Computed values

| crystal | case | theory | remark | nuclear quadrupole coupling constant C_Q of ⁶⁷Zn [MHz] |
|---|---|---|---|---|
| a-InGaZnO4 (low density, 5.24 g/cc) | Zn atom (bonded to 5 O at 2.00 to 2.18 Å), non-defective cell, melt-quench realization 2 | LAK on r2SCAN geometries | such values missed their lab check; a learned potential made the glass; the sign means little, as η is near 1 | -20.7 |